First-principles data

Compound & Space group & System & Theory & Remark & Defect formation energy [eV] \\
\hline
NbOCl2Br & #5 & neutral vacant oxygen site (Vac_O), 30-atom cell, from the pure elements & MACE-MPA-0 (machine-learned potential) & doubtful: it includes the strain energy of another functional's geometry & 4.10 \\
Sn2O3 & #12 & neutral vacant oxygen site (Vac_O) (site 1 of 3), 30-atom cell, O-rich & HSE06+D3(BJ) & doubtful: it includes the strain energy of another functional's geometry & 4.19 \\
Fe6Co3PtNi2 & #44 & neutral cobalt antisite on the nickel site (Co_Ni) (next to 4 Co and 8 Fe), 36-atom cell, from the pure elements & PET-OMat-S (machine-learned potential) & doubtful: it relaxed to a cell whose proportions differ from the given one's by over 8% & 0.11 \\
HfMn3Pt12 & P4/mmm & neutral Pt vacancy (site 2 of 5), 32-atom cell, from the pure elements & r²SCAN & - & 1.88 \\
Sc3CoZn2 & P4/mmm & neutral Sc vacancy (next to 4 Co, 6 Sc and 4 Zn), 24-atom cell, from the pure elements & BEEF-vdW & doubtful: it includes the strain energy of another functional's geometry & 2.26 \\
Sr2Au3CuGa4 & #21 & neutral copper self-interstitial (Cu_i), 30-atom cell, from the pure elements & PBEsol & - & 0.93 \\
ordered Sn0.5Ge0.5S0.5Se1.5 & #12 & neutral selenium antisite on the tin site (Se_Sn), 24-atom cell, from the pure elements & r²SCAN+D3(BJ) & - & 2.21 \\
ordered Hf0.8Zr0.2C & #139 & neutral hydrogen at an interstitial site (H_i), 50-atom cell, from the pure elements & r²SCAN & - & 0.77 \\
V5Ga2Si & #69 & neutral vacant gallium site (Va_Ga), 32-atom cell, from the pure elements & PBEsol & - & 2.05 \\
PtBi2 & #164 & neutral vacant platinum site (Vac_Pt), 27-atom cell, Bi-rich & HSE06 & doubtful: it includes the strain energy of another functional's geometry & 0.51 \\
ordered Hg0.375Zn0.625S & #6 & neutral vacant sulfur site (Vac_S) (site 7 of 8), 32-atom cell, from the pure elements & r²SCAN+rVV10 & - & 2.51 \\
TiNb4C4 & #87 & neutral vacant titanium site (Vac_Ti), 36-atom cell, from the pure elements & HSE06 & doubtful: it includes the strain energy of another functional's geometry & 3.96 \\
Ta5W6Mo & #71 & neutral tantalum antisite on the tungsten site (Ta_W) (next to 1 Mo and 7 Ta), 24-atom cell, from the pure elements & optPBE-vdW & doubtful: it includes the strain energy of another functional's geometry & 0.29 \\
Ba3Sc2O7 & #139 & neutral lithium at an interstitial site (Li_i), 60-atom cell, from the pure elements & LDA & doubtful: it includes the strain energy of another functional's geometry & -2.60 \\
Nb2VCN2 & #156 & neutral vacant vanadium site (Va_V) (next to 6 N), 48-atom cell, from the pure elements & PBEsol & - & 2.74 \\
Sn2PtS5Se & - & neutral vacant tin site (Vac_Sn) (next to 6 S) in a sheet, 27-atom cell, from the pure elements & optB88-vdW & doubtful: it includes the strain energy of another functional's geometry & 4.37 \\
MoRu4Al3 & P4/mmm & neutral Al vacancy (site 1 of 3), 32-atom cell, from the pure elements & r²SCAN & - & 4.29 \\
Nb2Mo3N5 & #187 & neutral vacant molybdenum site (Vac_Mo) (site 1 of 2), 40-atom cell, from the pure elements & SG4 & doubtful: it includes the strain energy of another functional's geometry & 0.61 \\
Ca2Pt3PdSi4 & C222 & neutral Pt vacancy (5-fold site), 30-atom cell, from the pure elements & MACE-MPA-0 (machine-learned potential) & - & 2.97 \\
SrZn2Al6 & #123 & neutral strontium antisite on the aluminum site (Sr_Al) (site 1 of 3), 36-atom cell, from the pure elements & SevenNet-0 (machine-learned potential) & - & 0.45 \\
SrMg5Zn2 & #71 & neutral vacant zinc site (Vac_Zn), 24-atom cell, from the pure elements & AM05 & doubtful: it includes the strain energy of another functional's geometry & 0.81 \\
Ti2VMo5N4 & #25 & neutral nitrogen self-interstitial (N_i), 24-atom cell, from the pure elements & TPSS & doubtful: it includes the strain energy of another functional's geometry & -2.68 \\
Pt2CuGa & #139 & neutral vacant platinum site (Vac_Pt), 32-atom cell, from the pure elements & HSE06 & doubtful: it includes the strain energy of another functional's geometry & 1.75 \\
TiNbZn4 & #216 & neutral boron at an interstitial site (B_i), 24-atom cell, from the pure elements & vdW-DF3-opt2 & doubtful: it includes the strain energy of another functional's geometry & 1.18 \\